{"formula": "diamond cubic Si", "sg": "Fd-3m", "case": "C on Si's site next to a vacancy of Si, charge -2, C1 but nearly Cs symmetry", "xc": "r²SCAN", "remark": "the ground state's spin is unsure", "average distance between the defect C and its 3 neighbouring Si atoms in a supercell of 64 lattice sites sampled at a single k-point [Å]": 1.875, "total spin magnetic moment [μ_B]": 0}
{"formula": "disilicon dinitride oxide (Si₂N₂O)", "sg": "#36", "case": "point defect C_N, defect charge -1, C1 point symmetry", "xc": "PBEsol at r2SCAN's lattice", "mean C–Si distance (defect C to 3 Si neighbours) [Å]": 1.745}